DFT results

[HSE06] Si-I, Re interstitial, charge -1, spin 1, about Td symmetry, nucleus: Re with 10 Si at 2.46 to 2.71 Å, part of the defect and with the most spin (remark: transition-metal guests' couplings missed their lab check; sensitive to the k-mesh; the orbital term is left out, and may be large): principal value of A(¹⁸⁷Re) closest to zero = -60.9 MHz, ¹⁸⁷Re A-tensor principal component (second largest in magnitude) = -60.9 MHz, ¹⁸⁷Re HFC tensor eigenvalue with the largest absolute value = -60.9 MHz, core-polarization part of the isotropic ¹⁸⁷Re hyperfine coupling = -443 MHz